Calculated properties

diffusion of subsurface S toward the Si-terminated ZrSi<sub>2</sub>(021) surface, c < a < b axes, S loading 1.6 atoms/nm², from the preferred subsurface site (depth 0–2.58 Å) out to the preferred surface site | BEEF-vdW on rescaled rev-vdW-DF2 geometries (remark: not checked against measurements; metastable, as a structure with a displaced host atom lies over 1 eV lower) | E<sub>a</sub> (overall, without ZPE): 0.24 eV
pristine (-111) facet of m-ZrO<sub>2</sub>, C atom (in C3H9Si; bonded to 3 H and Si; one of 3 alike) of reacted SiMe3(OMe) (split into C3H9Si (on O) and CH3O (on Zr)), at a coverage of 0.75/nm² | r2SCAN on r2SCAN+rVV10 geometries (remark: other products may be lower) | ground-state Bader charge of C: -0.71 e | final-state Bader charge of C, including the core-hole charge: -1.40 e | Bader electrons gained by the adsorbate upon core-hole creation (overestimates the charge transfer): 0.09 | initial-state C 1s CLS range over like atoms (max − min): 0.17 eV
amorphous Ga-Zn oxide (Ga:Zn = 1:5), Zn atom (bonded to 5 O; 3.92 Å from the defect) at an O vacancy (charge +2; the missing O was bonded to 4 Zn; nearest metals Zn at 2.1 Å, Zn at 2.4 Å, Zn at 2.6 Å, Zn at 3.0 Å and Ga at 3.2 Å) | r2SCAN meta-GGA (remark: not checked against measurements; a learned potential made the glass; includes a lasting rearrangement of the glass; without the cell's charged background, about 0.2 eV higher per unit of positive charge; with the core hole its sign may differ) | Zn 1s XPS binding energy shift (initial-state approximation) referenced to the mean of all Zn sites in the defect-free film: 0.05 eV | defect-induced initial-state shift in the Zn 1s binding energy of the same atom: -0.05 eV
Ge(111) terminated with one Br per outermost Ge atom, etch step (*Ge)2GeBr2 + Cl(g) → (*Ge)GeBr2Cl + *Ge• (Cl• breaking the Ge-Ge back bond; once the site has reacted with 1 Br2), 1.25 nm² surface cell | RPBE//r2SCAN+rVV10 (remark: not checked against measurements; an adsorbed atom starts beneath the surface; includes the strain of a crowded layer; its electronic state is in doubt; other bonds change too; without the halogen atom's spin-orbit coupling) | reaction energy from the separated reactants to the product: -5.61 eV
aqueous cleavage of the Sn-O bond of Sn(OH)3-OIn(OH)2(H2O) (a cluster model of an oxide of In, Ga, Zn or Sn, such as IGZO or ITO) by acid hydrolysis with H3O⁺, extra explicit H2O: 3, etchant: 1 mol/L, reaction type: hydrolysis | ωB97M-V/SMD//B3LYP-D4 (remark: this method missed its lab check; includes the metal's uptake of water; the metal may hold too few waters; forms with a further bridge, which can be much lower, were left out) | E<sub>el</sub>(reactant complex) − E<sub>el</sub>(separated reactants): -199.3 kJ mol⁻¹ | electronic energy of the transition state relative to the separated reactants (Sn-O breaks and H transfer): -145.4 kJ/mol | relative electronic energy of the product complex (separated reactants set to zero): -169.6 kJ mol⁻¹
atomic iodine on the Si-terminated (011) surface of MnP-type RhSi (lattice axes b < a < c), precovered with 8.8 Cl atoms per nm², surface cell area 1.58 nm² | rev-vdW-DF2 | net Bader charge of the adsorbate: 0.03 e | ΔWF on adsorption: -0.12 eV | largest harmonic frequency of the adsorbed species: 137 cm^-1
InGaZnO<sub>4</sub> (amorphous, low density, 5.24 g/cm³), O atom (neighbours Ga at 1.75 Å (which has 4 O), Zn at 1.90 Å (4 O), In at 2.16 Å (4 O); 3.3 Å from the defect) at an O vacancy with one H 2.5 Å away (charge -1; as H on metal; the missing O was bonded to 2 In and 2 Zn; the metals nearest to the vacant site are In at 1.7 Å, Zn at 1.8 Å, In at 2.1 Å, Zn at 2.3 Å and Ga at 3.4 Å) | r2SCAN ΔSCF (remark: not checked against measurements; a learned potential made the glass; it may ionize in a larger cell; metals trap two of the electrons, and in HSE06 such forms are almost never as stable as charge +1; without the cell's charged background, about 0.2 eV higher per unit of positive charge) | ΔBE(O 1s) relative to the O mean in the defect-free film: -0.47 eV
wurtzite Al<sub>0.67</sub>Sc<sub>0.33</sub>N(0001) capacitor with short-circuited W(110) electrodes, 8 cation planes thick, ordered alloy with zigzag chains of the rarer cation, bcc W strained to fit the film, abrupt single-domain model, with 1 N added for each outermost cation at its top interface, at the bottom electrode | TASK on r2SCAN+rVV10 geometries (remark: the same calculation in r2SCAN+rVV10 missed its lab check; an electrode reconstructed; includes any change in the interface's bonding) | ferroelectric modulation of the electron barrier height (polarisation away from minus towards the electrode): -0.36 eV
wurtzite (B4) ZnO with a bare (10-10) surface, Br atom (bonded to 2 Zn of the surface) of reacted HBr (split into Br (on Zn) and H (on O)), at a coverage of 0.75/nm² | r2SCAN ΔSCF on r2SCAN+rVV10 geometries (remark: its lab check passed, but had no case like this; other products may be lower) | Br 3d5/2 binding energy (referenced to the vacuum level of the adsorbate-free surface, calibrated to one measured line): 74.15 eV
pristine titanium (0001) substrate, C atom (in C2H3O; bonded to 3 H and C) of reacted acetic acid (split into C2H3O (on Ti) and OH (on Ti)), at a coverage of 0.84/nm² | RPBE ΔSCF on r2SCAN+rVV10 geometries (remark: not checked against measurements; other products may be lower) | vacuum-referenced C 1s binding-energy shift (work function of the adsorbate-free surface added) vs. gas-phase AcOH (C bonded to 3 H and C): -2.14 eV
loss of one I atom from adsorbed CH<sub>3</sub>CH<sub>2</sub>I to the Ru(0001) surface, leaving C<sub>2</sub>H<sub>5</sub>* and I*, at a PF<sub>3</sub> precoverage of 2.9 per nm², surface cell area 1.02 nm² | r2SCAN+rVV10//rev-vdW-DF2 (remark: not checked against measurements) | reaction energy for separately adsorbed reactants and products: -1.76 eV
clean β-Ga<sub>2</sub>O<sub>3</sub>(010) surface, band of the rock of CH3 bonded to Si (mixed with the antisymmetric Si-C stretch of CH3 bonded to Si; the 3rd highest in wavenumber of 3 such; 2 modes per cell) at the reacting site after the step SiMe3(NMe2) → SiMe3* + NMe2*, cell area 1.4 nm² | DFT (PBEsol) (remark: not checked against measurements; the product may have lower forms; rough, from few k-points) | in-plane IR intensity per cell (x + y): 2.5 km/mol